Computed values

r2SCAN+U run on Fe15Ge8O36 in P-1 finished: total magnetic moment per atom = 0.0 μ_B/atom
DFT-r2SCAN run on Ga3Pd5La2 in P-4m2 finished: total magnetic moment per atom = 0.0 μ_B/atom
r2SCAN+rVV10 run on NbCsN2 in I-42d finished: total magnetic moment per atom = 0.0 μ_B/atom
DFT-HSE06 run on ZnMg4O5 in R-3m finished: total magnetic moment per atom = 0.0 μ_B/atom